Calculated properties

amorphous InGaZnO4 (cooled at 3 K/ps), O atom (bonded to 2 Ga and 1 Zn; to 1 In, 2 Ga and 1 Zn without the defect; 2.52 Å from the defect) at an O vacancy (charge 0; the missing O was bonded to 3 Ga; nearest metals Ga at 1.7 Å, Ga at 1.9 Å, Ga at 2.4 Å, Ga at 2.8 Å and Zn at 3.3 Å) | HSE06 on r2SCAN geometries (remark: such values missed their lab check; a learned potential made the glass) | quadrupole coupling C_Q of ¹⁷O 4.34 MHz